Within DFT (PBEsol), a neutral Hf vacancy (VHf) in HfNi2As2 (space group #164) (calculated in a cell of 30 atoms) is found to have a density of states within about 0.4 eV of the Fermi level of 0.634 states/eV per atom.
Rh2Sb (space group #62) was studied in DFT (r2SCAN), where its density of states within about 0.4 eV of the Fermi level equals 0.633 states/eV per atom.
SnGeTe (space group P21/m) was studied in rVV10, where its density of states within about 0.4 eV of the Fermi level equals 0.275 states/eV per atom, its shear modulus (Hill average) equals 15.47 GPa, its Young's modulus (Hill average) equals 40.34 GPa, its energy of mixing from Sn2Te and Ge2Te in the Cmcm structure equals 54.45 meV/atom and its Poisson's ratio (Hill average) equals 0.304.
TiHfCN (space group #99) was studied in DFT (PBEsol), where its density of states within about 0.4 eV of the Fermi level equals 0.288 states/eV per atom.
Sn on the Al site (SnAl) (next to 8 Al and 4 Zr) in ZrTi2Al5 (space group #139) (1 in every 25 substituted) was studied in DFT (PBEsol), where its density of states within about 0.4 eV of the Fermi level equals 0.532 states/eV per atom.
Within hybrid DFT (HSE06), Hg on the Au site (HgAu) in Zr2PdAu (space group #123) (1 in every 8 substituted) is found to have a density of states within about 0.4 eV of the Fermi level of 0.831 states/eV per atom.
Ti6SnPb (space group #38) was studied in DFT (r2SCAN), where its density of states within about 0.4 eV of the Fermi level equals 1.075 states/eV per atom and its energy of mixing from Ti3Sn and Ti3Pb in the Cmcm structure equals 1.607 meV/atom.
Sc2SiS (space group #63) was studied in DFT (PBEsol), where its density of states within about 0.4 eV of the Fermi level equals 0.509 states/eV per atom.
A neutral Ta vacancy in Zr5TaSb2 (space group C2/c) (32-atom cell) was studied in r2SCAN+SOC, where its density of states within about 0.4 eV of the Fermi level equals 0.887 states/eV per atom.
YAlSi (space group #157) was studied in DFT (PBEsol), where its density of states within about 0.4 eV of the Fermi level equals 0.396 states/eV per atom.
CuNi2In (space group #63) was studied in DFT (r2SCAN), where its density of states within about 0.4 eV of the Fermi level equals 0.535 states/eV per atom and its energy of mixing from Cu3In and Ni3In in the P63/mmc structure equals -21.40 meV/atom.
Within hybrid DFT (HSE06), Zn on the Mg site (ZnMg) in Mg4Rh7As6 (space group #229) (1 in every 8 substituted) is found to have a density of states within about 0.4 eV of the Fermi level of 0.255 states/eV per atom.
A neutral N interstitial (N_i) in CaMg4Ag2 (space group #136) (calculated in a cell of 28 atoms) was studied in DFT (r2SCAN), where its density of states within about 0.4 eV of the Fermi level equals 0.378 states/eV per atom.
A neutral Au interstitial (Au_i) in BaMg2Au2 (space group #139) (calculated in a cell of 25 atoms) was studied in r2SCAN+D4, where its density of states within about 0.4 eV of the Fermi level equals 0.480 states/eV per atom.
Within r2SCAN+D3(BJ), Hf on the Ti site (HfTi) (site 2 of 2) in Ba2LaTi3O9 (space group #10) (1 in every 6 substituted) is found to have a density of states within about 0.4 eV of the Fermi level of 0.239 states/eV per atom.
In on the Zn site (InZn) in Mg5ZnGa2 (space group #194) (1 in every 6 substituted) was studied in DFT (PBEsol) (remark: doubtful), where its density of states within about 0.4 eV of the Fermi level equals 0.284 states/eV per atom.
Nb substituting for Zr in ZrNi4P2 (space group P42/mnm) (1 in 4) was studied in r2SCAN+SOC (remark: doubtful: the average over energy may be far from the value at the Fermi level itself, and can even change the other way), where its density of states within about 0.4 eV of the Fermi level equals 0.681 states/eV per atom.
Within hybrid DFT (HSE06), NbRu3Al2 (space group #123) is found to have a density of states within about 0.4 eV of the Fermi level of 0.264 states/eV per atom.
LaRhNiP2 (space group Cmme) was studied in DFT (PBEsol), where its density of states within about 0.4 eV of the Fermi level equals 0.473 states/eV per atom.
Within HISS, Ga substituting for Pt in Pt2Al3 (space group P-3m1) (1 in 18) is found to have a density of states within about 0.4 eV of the Fermi level of 0.114 states/eV per atom.
Within DFT-LDA, MgSc3Ni2 (space group #123) is found to have a density of states within about 0.4 eV of the Fermi level of 0.842 states/eV per atom.
A neutral P vacancy (VP) (6-fold site) in WP2 (space group #12) (calculated in a cell of 36 atoms) was studied in DFT (PBEsol), where its density of states within about 0.4 eV of the Fermi level equals 0.396 states/eV per atom.
V3Ir4Al8 (space group #221) was studied in DFT (PBEsol), where its density of states within about 0.4 eV of the Fermi level equals 0.614 states/eV per atom, its spin polarisation near the Fermi level equals 56.97 % and its largest spin moment on one atom equals 1.762 μB.
Within r2SCAN+rVV10, Li on the Cu site (LiCu) in NiCu2Al3 (space group #123) (1 in every 8 substituted) is found to have a density of states within about 0.4 eV of the Fermi level of 0.210 states/eV per atom.